Simulation summary

Compound	Symmetry	Case	measured	Functional	Remark	Result
Ga3NO3	R-3m, no. 166	-	-	PBE	-	lattice parameter along the a axis 5.927 Å; unit-cell edge length c 14.77 Å
CaAl2Si2	-	(11-20) film, about 8 Å thick	-	optB88-vdW	-	ionisation energy 4.1 eV
Ti2C	I41/amd	N substituting for C, 1 in 8	-	PBE	doubtful: it includes the strain energy of another functional's geometry	substitution energy E_sub -1.8 eV
NiPd2PtSi2Ge2	Pm, no. 6	-	-	PBE	-	density of states within about 0.4 eV of the Fermi energy 0.282 states/eV per atom
(001) SnAuCu surface	I4/mmm, no. 139	13.0 Å thick film	-	PBE	-	density of states within about 0.2 eV of the Fermi energy 0.340 states/eV per atom
Cu3AuMg2	R-3m, no. 166	neutral copper vacancy (V_Cu), 24-atom supercell under -0.75% (0001) biaxial strain ({111} of the parent cubic lattice)	-	WC	-	density of states within about 0.4 eV of the Fermi energy 0.358 states/eV per atom
(010) AlGa2AsSb2 surface	Imm2, no. 44	8.6 Å thick film	-	r²SCAN	-	ionisation energy 4.9 eV
1T-SnSSe	-	2D slab, 3 layers thick	-	PBE+D3(BJ)	doubtful	ionisation energy 6.4 eV
Al3As2Sb	I-4m2, no. 119	-	-	MS2	-	conduction-band effective mass 0.34 m_e
tantala (Ta2O5)	Cmmm, no. 65	(010) surface plane, 19.7 Å thick film	Ta2O5 (phase not stated): electron affinity 3.3 eV	AM05	-	electron affinity (EA) 4.5 eV
CuSnO2	P4mm	-	-	r2SCAN+D3(BJ)	-	density of states within about 0.2 eV of the Fermi energy 0.390 states/eV per atom; average Fermi velocity 3.754 10⁵ m/s
MoVS4	P-6m2	Sb substituting for S (next to 3 Mo), 1 in 16	-	PBE+D3(BJ)	-	lattice parameter along the a axis 3.155 Å; unit-cell edge length c 11.77 Å; average bond length at the dopant site (3 nearest neighbors) 2.789 Å; volume change per atom 0.371 %